DFT results

Task: estimate the r2SCAN with semicore states result for an O atom (bonded to 1 In, 1 Ga and 1 Zn at 1.79 to 2.14 Å) in amorphous InGaZnO4 (defect-free, quenched sample 5) (remark: such values missed their lab check; a learned potential made the glass).
Answer: ¹⁷O QCC (C_Q) 5.50 MHz